Computed values

At the DFT (r2SCAN) level, Ba$_{2}$Au$_{7}$Sn intermetallic (P-4m2) shows a mean interband ε2 from 800 to 2500 nm of 36.
According to DFT (r2SCAN), GaRhNiLaSb (P4/nmm) has a mean interband ε2 from 800 to 2500 nm of 30.